DFT results

IKO₄₇Ru₁₁ in P1 was studied in HSE06 hybrid DFT, where its computed band-gap energy equals 1.2 eV.

Within band alignment in G0W0 (on r2SCAN's bands), the (011̄2) surface of B₄In₃O₁₂Tl in R3̄c is found to have a quasiparticle ionisation energy (IE) from G_0W_0 of 8.89 eV and a G0W0 electron affinity of the most stable surface of 4.34 eV.

gamma-P3N5 in Imm2 was studied in r2SCAN+rVV10, where its E_form equals -0.4 eV atom⁻¹. When P3N5 (phase not stated) is measured, the formation enthalpy is -71.4 kcal/mol (298 K).

Nb₅O₁₃Rb in Pbcm was studied in r2SCAN meta-GGA, where its shear modulus G equals 45 GPa and its E-modulus equals 119 GPa.

Within r2SCAN, from the Fermi surface, Co₄Fe₃Ga in Im3̄m is found to have an average Drude plasma frequency of 5.20 eV.

Within HSE06 hybrid DFT, MgZn(NH2)2F2 in P21 is found to have a magnetization M of 0.0 Bohr magnetons per atom.

GaPd₃ in P6₃/mmc was studied in r2SCAN meta-GGA, where its E_form equals -0.4 eV atom⁻¹.

B₂Ni₁₃Sc₃ in P6/mmm was studied in r2SCAN meta-GGA (remark: the magnetic order is undecided), where its maximum on-site magnetic moment equals 0.52 Bohr magnetons, its net magnetization equals 0.00 T, its absolute spin polarisation at the Fermi level equals 0.00 % and its energy by which FM order is favored over the best competing order equals -2 meV per magnetic atom.